Calculated properties

With PBEsol on HSE06 geometries, we obtain for a defect pair of a Mn substitutional on Ga and a Li interstitial defect in wurtzite GaN (charge 0, spin 5/2, about Cs symmetry, nucleus: Ga with 4 N at 1.90 to 2.02 Å and 1 Li at 2.33 Å, 3.42 Å from the atom with the most spin, mean of 2 alike) (remark: the isotropic part lacks core polarization) an isotropic hf interaction constant a of ⁶⁹Ga of 18.0 MHz and a Ga-69 dipolar hyperfine constant A_dip (A∥ = A_iso + 2A_dip) of 0.76 MHz.